First-principles data

Na5Sb5P6H2 (#8) was studied in PET-OMat-S (machine-learned potential), where its bulk modulus K equals 21 GPa. Within PET-OMat-S (machine-learned potential), the calcium cadmium iron oxide CaCdFe4O8 (#160) is found to have a bulk modulus K of 136 GPa. Within PET-MAD-S 1.6 (machine-learned potential), CaPbF4 (P4/mmm) is found to have a bulk modulus K of 77 GPa. RuCo2NiSi8 (P2/m) was studied in PET-OMat-S (machine-learned potential), where its bulk modulus K equals 163 GPa. the magnesium tin telluride MgSnTe2 (#123) was studied in PBE, where its bulk modulus K equals 43 GPa. Within SevenNet-l3i5 (machine-learned potential), In3ScO6 (R3) is found to have a bulk modulus K of 156 GPa. Within SevenNet-l3i5 (machine-learned potential), Ag2ClF (#123) is found to have a bulk modulus K of 46 GPa. Within PET-OMat-S (machine-learned potential), NiBe (Pm-3m) is found to have a bulk modulus K of 185 GPa. the scandium strontium niobium oxide ScSr2NbO6 (#123) was studied in PBEsol, where its bulk modulus K equals 162 GPa. Within MACE-MPA-0 (machine-learned potential), L12 NiFe3 (remark: doubtful: the cell is unstable against strain in DFT) is found to have a bulk modulus K of 131 GPa. Within PET-OMAD-S (machine-learned potential), WSiC2 (#8) is found to have a bulk modulus K of 226 GPa. intermetallic Ag2CoSn (#216) was studied in MACE-MPA-0 (machine-learned potential), where its bulk modulus K equals 100 GPa. Within vdW-DF-C09, ordered AlTe0.5Se0.5 (#160) is found to have a bulk modulus K of 29 GPa. ZrSSe (P3m1) was studied in PBE+D3(BJ), where its bulk modulus K equals 38 GPa. intermetallic MoPtNi (#44) was studied in LDA, where its bulk modulus K equals 308 GPa. Within MACE-MPA-0 (machine-learned potential), Cu4BN2Cl (#123) is found to have a bulk modulus K of 73 GPa.